{"compound": "baddeleyite (zirconia)", "system": "Bi replacing Zr, net spin 0 μB at charge +1 and 1 μB at charge 0", "method": "HISS", "remark": "one charge is never the lowest (negative U); such values missed their lab check", "relaxation energy (charge +1, from the geometry of charge 0) [eV]": 1.19, "Huang Rhys factor (charge +1, from the geometry of charge 0)": 19, "effective phonon energy (charge +1, along the +1/0 configuration coordinate) [meV]": 58, "relaxation energy (charge 0, from the geometry of charge +1) [eV]": 1.29, "Huang Rhys factor (charge 0, from the geometry of charge +1)": 22, "effective phonon energy (charge 0, along the +1/0 configuration coordinate) [meV]": 55}
{"compound": "amorphous Ga2O3", "system": "72 Ga atoms, defect-free, quenched sample 6", "method": "r2SCAN with semicore states", "remark": "such values missed their lab check; a learned potential made the glass", "mean size of the quadrupole coupling C_Q of ⁷¹Ga (over all) [MHz]": 18.4, "mean size of the quadrupole coupling C_Q of ⁷¹Ga (over the 37 bonded to 4 O) [MHz]": 18.4, "mean size of the quadrupole coupling C_Q of ⁷¹Ga (over the 31 bonded to 5 O) [MHz]": 19.0, "mean size of the quadrupole coupling C_Q of ⁷¹Ga (over the 4 bonded to 6 O) [MHz]": 13.3}
{"compound": "Co(CH3N(CH3)CH2CHN(CH3)CH3)Cl2 on the Co/Si-terminated CoSi2(110) surface", "method": "optB88-vdW//rev-vdW-DF2", "remark": "the same calculation in rev-vdW-DF2 missed its lab check; some starts fell apart, so it may be short-lived", "formation energy (against Co(s), CH4(g), NH3(g), HCl(g) and H2(g)) [eV]": 2.74}
{"compound": "Ir(cyclo[CH2CHCHCHCHCH])(MeCp)(a) → Ir(MeCp)(a) + cyclo[CH2CHCHCHCHCH](a) on the Ir(100) facet", "method": "optB88-vdW//rev-vdW-DF2", "remark": "this method puts whole depositions too far uphill; a bond is so stretched that an adsorbate may be little more than its pieces; an adsorbate's ring lies on the surface, and has nearly left its metal", "reaction energy (each species adsorbed separately) [eV]": -1.00}
{"compound": "(101)-oriented alpha-cristobalite SiO2 with a silanol number of 4.9 OH/nm2 (all single silanols)", "system": "reaction O-SiH2(SiH3)* + H2O → O-SiH2(OH)* + SiH4 (co-reactant's ligand exchange; following O-H* + Si3H8 → O-SiH2(SiH3)* + SiH4; the grafted Si is bonded to one O of the surface), 1.63 nm² cell", "method": "RPBE//r2SCAN+rVV10", "remark": "not checked against measurements", "adsorption energy before reaction (negative if bound) [eV]": -0.32, "reaction energy (from the separated reactants to the separated products) [eV]": -1.28, "reaction energy (from the separated reactants to the separated products, at the best site found) [eV]": -1.34, "reaction energy (from the separated reactants to the adsorbed products, before desorption) [eV]": -1.20, "desorption energy of the gaseous product [eV]": -0.09}
{"compound": "Si(100)-(2×1), with one Br on each dimer atom", "system": "etch step (*Si)2SiBr2 + F2(g) → (*Si)SiBr2F + *SiF (F2 breaking the Si-Si back bond; once the site has reacted with 1 Br2), 1.18 nm² cell", "method": "RPBE//r2SCAN+rVV10", "remark": "not checked against measurements; includes the strain of a crowded layer; one ligand starts as a bridge to another atom; other bonds change too", "reaction energy (from the separated reactants to the product) [eV]": -6.99}
{"compound": "α-Al2O3", "space_group": "R-3c", "system": "C on O's site next to Zn on Al's site, charge +1", "method": "r²SCAN", "Bader charge of O (one atom 1.9 Å from the defect's centre) [e]": -1.37, "Bader charge of Al (one atom 2.1 Å from the defect's centre) [e]": 2.50, "Bader charge of O (one atom 2.3 Å from the defect's centre) [e]": -1.41, "Bader charge of Al (one atom 2.3 Å from the defect's centre) [e]": 2.49, "Bader charge of O (one atom 2.4 Å from the defect's centre) [e]": -1.65, "Bader charge of O (one atom 2.5 Å from the defect's centre) [e]": -1.58}
{"compound": "a-In–Ga–Zn–O with cation ratio In:Ga:Zn = 3:2:1", "system": "O atom (bonded to 4 In at 2.06 to 2.20 Å), defect-free, quenched sample 6", "method": "r2SCAN with semicore states", "remark": "such values missed their lab check; a learned potential made the glass", "quadrupole coupling C_Q of ¹⁷O [MHz]": -1.03}
{"compound": "zinc-blende gallium phosphide", "system": "Ga-on-P antisite defect, charge +1, spin 3/2, about Td symmetry, nucleus: P with 4 Ga at 2.35 to 2.36 Å, 7.72 Å from the atom with the most spin, mean of 12 alike", "method": "r2SCAN on HSE06 geometries", "remark": "the ground state is unsure", "net spin on the atom (in its Voronoi cell) [electrons]": 0.017}
{"compound": "β-Si3N4(0001) functionalized with NH2 at 6.0/nm² and NH at 6.0/nm²", "system": "band of the scissor of NH2 bonded to Hf and Si (3 modes per cell) at the reacting site after the step N-HfCl3* + N2H4 → N-HfCl2(NHNH2)* + HCl (earlier: HfCl4 binds at N-H and loses Cl as HCl), 1.5 nm² cell", "method": "r2SCAN+rVV10", "remark": "such values missed their lab check in r2SCAN+rVV10; the product may have lower forms", "harmonic wavenumber (intensity-weighted mean) [cm-1]": 1565, "harmonic wavenumber with D in place of H [cm-1]": 1159}
{"compound": "ZnEt2 adsorbed on fluorinated anatase TiO2(001), with 4.7 terminal F per nm²", "system": "coverage 0.78 per nm², intact", "method": "ωB97M-V//r2SCAN+rVV10", "remark": "not checked against measurements; the real surface's reconstruction is left out", "adsorption energy (negative if bound) [eV]": -0.71}
{"compound": "non-crystalline Ga-Zn oxide of metal composition Ga:Zn = 1:1", "system": "O atom (neighbours Ga at 1.83 Å (which has 4 O), Ga at 1.86 Å (4 O), Zn at 2.09 Å (3 O); 3.44 Å from the defect) at an O vacancy holding one H (charge 0; as H on metal; the missing O was bonded to 1 Ga and 3 Zn; nearest metals Zn at 1.8 Å, Ga at 1.9 Å, Zn at 1.9 Å, Zn at 2.0 Å and Zn at 3.7 Å)", "method": "LAK on r2SCAN geometries", "remark": "a learned potential made the glass; it may ionize in a larger cell; this form is never the stable one in HSE06", "net s spin on the atom (in its PAW sphere) [electrons]": 0.009, "net p spin on the atom (in its PAW sphere) [electrons]": 0.037}
{"compound": "fluorinated (-111) surface of monoclinic HfO2 with 18.3 F atoms per nm²", "system": "reaction Hf(CH3COO)2* + F* + CH3COOH(g) → Hf(CH3COO)3* + HF(g) at a top Hf atom (originally bonded to 6 F; already out on the surface, 6.3 Å from its lattice site), in a rebuilt form of the surface, 1.31 nm² cell", "method": "r2SCAN+rVV10", "remark": "not checked against measurements; includes a rearrangement of the surface; the last uptake includes an O atom's return to its site; the surface has many rebuilt forms, and lower ones may exist; the surface is metastable, as it has a lower form", "reaction energy of the ligand's uptake [eV]": -0.26}
{"compound": "layered hexagonal AlN alloyed with Mg and Ge (8.33% and 8.33% of the cation sublattice, respectively), flat layers imposed", "system": "stress-free, one quasi-random Al40Mg4Ge4N48 cell", "method": "r2SCAN+rVV10", "volume per cation site [Å³]": 19.82, "c/a ratio": 1.262}
{"compound": "GaAs(110), with one OH on each top Ga and one H on each top As", "system": "etch step *Ga + *OH + HCl(g) + H2O(g) → *Ga-Cl + H2O(g) + H2O(g) (HCl turning OH into H2O, with H2O as the proton's relay), 1.35 nm² cell", "method": "r2SCAN+rVV10", "remark": "not checked against measurements; a higher saddle may lie on the way; a lower path may exist; the saddle covers only a later part of the step; the saddle may be that of another motion; the surface is metastable, as it has a lower form", "activation barrier (from the start of the path) [eV]": 0.28, "transition-state energy (relative to the separated reactants) [eV]": -1.29}
{"compound": "2-atom Ti cluster on the bare m-HfO2(-111) surface", "system": "lowest form found, unreacted with the surface", "method": "rev-vdW-DF2", "remark": "the same calculation in r2SCAN+rVV10 missed its lab check; rests on an intact structure that is metastable against reacting with the surface", "binding energy per atom against isolated adatoms (positive if bound) [eV]": 0.58, "energy to detach one atom as an isolated adatom [eV]": 1.16, "energy per atom relative to the bulk metal [eV]": 1.92, "binding energy per atom against free atoms (positive if bound) [eV]": 3.47}